First-principles data

[r²SCAN] W [Im-3m], ordered alloy with selenium at a site fraction x = 1/16 on the tungsten sublattice, charge-neutral W₁₅Se cell with Pm-3m symmetry (remark: good to about 1 Å³): volume change per Se atom relative to the pure host = -0.2 Å3